r²SCAN gives the (01$\bar{1}$1) CsSc$_2$Si$_2$Te$_2$ surface (space group P$\bar{3}$m1) a workfunction of 4.0 eV.
r2SCAN+rVV10 gives La$_6$Sn$_6$V$_5$S$_{22}$ (space group P$\bar{1}$) an E$_f$ of -1.5 eV atom⁻¹.
r2SCAN+rVV10 predicts that Li4Ba3Si2N6 (space group C2/m) has an E$_f$ of -1.0 eV atom⁻¹.
r²SCAN gives Ca$_5$In$_2$Te$_6$ (space group R$\bar{3}$m) a bulk modulus of 36 GPa.
r²SCAN gives KZnBe$_3$AsTe$_3$ (space group P3m1) a mass density of 4.57 g cm⁻³, a decomposition energy (negative if stable) of 58 meV atom⁻¹ and an E$_{coh}$ of 3.10 eV atom⁻¹.
r²SCAN predicts that Mg$_3$Cr$_2$O$_9$ (space group Cmcm) has a decomposition energy (negative if stable) of 32 meV atom⁻¹.
r²SCAN predicts that Sr$_4$Ta$_6$O$_{19}$ (space group I23) has an E$_f$ of -3.2 eV atom⁻¹.
r2SCAN+U gives FeVSi$_2$O$_6$ (space group Pna2$_1$) a shear modulus G of 56 GPa and an E-modulus of 140 GPa.